{"compound": "K1 S2 Sc1", "space_group": "C2", "system": "lattice fixed to that of KAlS2", "method": "r2SCAN", "mean nearest-neighbour (NN) spacing [Å]": 2.545, "average Sc-site bond length (4 nearest neighbors) [Å]": 2.399}